First-principles data

| crystal | system | theory | remark | initial-state O 1s core-level binding energy shift relative to the O average in the defect-free film [eV] | initial-state O 1s core-level binding energy shift relative to the same atom in the defect-free structure [eV] |
|---|---|---|---|---|---|
| amorphous InGaZnO4 with a low mass density of 5.24 g cm⁻³ | O atom (bonded to 2 Ga and 1 Zn; to 1 In, 2 Ga and 1 Zn without the defect; 3.11 Å from the defect) at an O vacancy holding one H (charge -1; as H on metal; the missing O was bonded to 2 In and 1 Zn; nearest metals In at 1.6 Å, In at 1.8 Å, Zn at 2.2 Å, Zn at 2.6 Å and In at 3.4 Å) | r2SCAN | not checked against measurements; a learned potential made the glass; metals trap two of the electrons, and in HSE06 such forms are almost never as stable as charge +1; without the cell's charged background, about 0.2 eV higher per unit of positive charge; with the core hole its sign may differ | -0.06 | 0.14 |